Calculated properties

wurtzite AlN in P63mc, Y on Al's site next to interstitial H, charge +1, Cs symmetry, local vibrational mode: the 3rd highest of 4, a bend or wag of H across its bond to N
functional: HSE06 at r2SCAN's lattice
harm. freq.: 978 cm-1

a single B adatom on monolayer h-BN
functional: HSE06//r2SCAN+rVV10
remark: the same calculation in r2SCAN+rVV10 missed its lab check on barriers
lowest-barrier direction's hop activation energy: 0.322 eV

rearranged amorphous Si3N4 with F and NH, one impact of a neutral 25 eV Cl atom, θ_i = 0°, b = 1.77 Å from H at +0.7 Å and 1.30 Å from N at 0 Å relative to the top, T_slab = 0 K, depth positive below the host's top atom and negative above
functional: r2SCAN molecular dynamics
remark: one trajectory, not a mean; a learned potential made the glass
slab kinetic energy at 0.8 fs: 0.00 eV
slab kinetic energy at 6.1 fs: 0.01 eV
slab kinetic energy at 11.5 fs: 0.04 eV
slab kinetic energy at 16.9 fs: 0.32 eV
slab kinetic energy at 23.4 fs: 2.50 eV
slab kinetic energy at 31.1 fs: 7.86 eV

a Ga dangling bond (backed by three As) near the interface of HfO2 on GaAs(110), 1.0 Å into the GaAs from interface 2, the lower (110) face of GaAs against HfO2, total charge 0, reaction: Ga• + NH3 → Ga-NH2 + H
functional: r²SCAN
remark: one path at one site in one model; the released atom ends up bonded, not free; not checked against measurements
activation energy of the reverse reaction: 0.95 eV

clean, distorted cubic TaN(100) surface, reacted GeCl4 (split into Cl2Ge (on Ta) and 2 × Cl (on Ta)), areal coverage of 0.65 per square nanometer
functional: r2SCAN on r2SCAN+rVV10 geometries
remark: the thin slab distorts; the surface is metastable, as it has a lower form; other products may be lower
work function of the adsorbate-covered surface: 4.50 eV

rhombohedral BaTiO3 in R3m, Li on Ba's site, with the pure elements as reservoirs
functional: rev-vdW-DF2 with HSE06 band edges
remark: not checked against measurements
formation energy with the Fermi level at midgap: 3.95 eV
stable charge state q at midgap E_F: -1 e

m-hafnia, titanium–nitrogen complex (Ti_Hf–N_i), N↑ − N↓ equivalent to 0 μB at q = +3 and 1 μB at q = +2, higher-lying local minimum at q = +2
functional: HISS
remark: it has rearranged away from the named sites; such values missed their lab check
vertical photoluminescence energy for electron capture at charge +3: 2.00 eV
vertical optical transition energy for electron ionization at q = +2: 4.34 eV

fluorinated ZnO(10-10) surface of wurtzite, 11.9 F per nm², surface Zn atom (bonded to O and 2 F, and to 2 F of the adsorbate; 2.7 Å below the adsorbate-free surface's top heavy atom) beside reacted WF6 (split into F5W (on O and Zn) and F (on Zn)), areal coverage of 0.75 per square nanometer
functional: PBEsol ΔSCF on r2SCAN+rVV10 geometries
remark: its lab check passed, but had no case like this; the surface is metastable, as it has a lower form; other products may be lower
ΔBE(Zn 2p3/2) vs. the substrate peak: 0.99 eV

amorphous phase of In-Ga-Zn-O with 1:1:2 cation stoichiometry, O atom (neighbours Ga at 1.85 Å (which has 4 O), Zn at 1.92 Å (5 O), In at 2.04 Å (5 O); 3.28 Å from the defect) at an O vacancy (charge 0; the missing O was bonded to 1 In, 1 Ga and 2 Zn; nearest metals Ga at 1.6 Å, In at 1.6 Å, Zn at 2.7 Å, Zn at 2.9 Å and Ga at 3.1 Å)
functional: LAK with a full core hole on r2SCAN geometries
remark: such values missed their lab check; a learned potential made the glass
defect-induced shift of the same atom's O K-edge onset: -0.10 eV
E_centroid(with defect) − E_centroid(without defect) for the same atom's O K-edge absorption: 0.37 eV

surface reaction RhF_ad → Rh_ad + F_ad on Zn/Rh(111) (Zn precoverage 11.9 atoms nm⁻²), surface cell area 1.01 nm²
functional: harmonic transition-state theory on rev-vdW-DF2
remark: this method missed its lab check on clean surfaces' barriers
log10 of the forward rate coefficient in s⁻¹ at 200 °C: 10.8
log10 of the forward rate coefficient in s⁻¹ at 300 °C: 11.1
log10 of the forward rate coefficient in s⁻¹ at 400 °C: 11.3

ordered Hf0.5Zr0.5O2 in Pc, No. 7, fluorine–yttrium complex (FO–YHf), polar orthorhombic phase, Hf and Zr in alternate (001) planes, charge +1, spin 1/2, on the O site with 2 Hf and 1 Zr at a mean 2.11 Å, about C1 symmetry, nucleus: O with 2 Zr at 2.12 to 2.17 Å, 1 O at 2.35 Å and 1 Y at 2.35 Å, with the most spin
functional: HSE06
remark: a lower, rearranged state exists
principal component of A(¹⁷O) with the smallest absolute value: 44.9 MHz
¹⁷O principal hyperfine coupling constant (middle by magnitude): 46.3 MHz
oxygen-17 hyperfine interaction tensor eigenvalue farthest from zero: -248 MHz
core-polarisation term of the isotropic ¹⁷O HFCC: 84.1 MHz

SiH4* → SiH3* + H* on the Si-terminated NiSi2(111) surface with 7.8 CO/nm² preadsorbed, surface cell area 1.15 nm²
functional: optB88-vdW//rev-vdW-DF2
remark: the same calculation in rev-vdW-DF2 missed its lab check on clean surfaces' barriers; the surface itself rearranges; the layer rearranges into a lower form than its reference; an adsorbed state may be short-lived; the layer has a lower arrangement that the search missed; counts from the reactant's rearranged layer; the top may be too high, as its layer is in a higher form than the reactant's; the layer is metastable; only an estimate, as no saddle converged
forward barrier E_a,fwd, referenced to the adsorbed reactant: 0.71 eV

amorphous phase of In-Ga-Zn-O with 3:2:1 cation stoichiometry, O atom (bonded to 2 In and 1 Ga; 2.91 Å from the defect) at interstitial H (charge -1; as H on metal; nearest metals Ga at 1.6 Å, In at 2.3 Å, Zn at 2.7 Å, In at 2.8 Å and In at 3.3 Å)
functional: HSE06 on r2SCAN geometries
remark: such values missed their lab check; a learned potential made the glass; usually not the lowest form at this charge; the sign means little, as η is near 1
electric quadrupole coupling constant C_Q of the O-17 nucleus: 4.87 MHz

the aqueous cleavage of the Si-H bond of SiF3-H by NH2O⁻, 3 further explicit waters, etchant at 1 mol/L, associative path
functional: LC-ωPBE-D3(BJ)/SMD//B3LYP-D4
remark: this method missed its lab check
activation free energy at 25 °C (largest rise from the reactants or any earlier minimum, on or off the pathway): 46.7 kJ mol⁻¹
log10(k_Eyring/s⁻¹) per bond at 25 °C with 1 mol/L etchant: 4.6

YAG (YAG), lithium-for-yttrium substitution (LiY)
functional: DD-RSH-CAM
zero-phonon line (ZPL) for electron capture at q = -1: 5.05 eV
reorganization energy for electron capture by the q = -1 defect: 1.56 eV
average vibrational quantum for electron capture by a centre of charge -1: 69 meV
lower-bound estimate of the Huang–Rhys parameter S for electron trapping in charge state -1: 22.6
classical ΔE_b for nonradiative electron capture at charge -1: 1.95 eV
E_em (radiative e⁻ capture, initial charge -1): 3.49 eV

amorphous-phase In2O3, H atom (of a hydroxyl; nearest O at 0.968 and 2.20 Å; its O has In at 2.08 Å (which has 4 O), In at 2.31 Å (5 O)) at interstitial H (charge -1; as a hydroxyl; nearest metals In at 2.7 Å, In at 2.8 Å, In at 2.9 Å, In at 3.2 Å and In at 3.7 Å)
functional: r²SCAN
remark: such values missed their lab check, which had only other elements; a learned potential made the glass; metals trap two of the electrons, and in HSE06 such forms are almost never as stable as charge +1
C_Q(²H): 0.291 MHz
asymmetry parameter η of the electric field gradient tensor: 0.02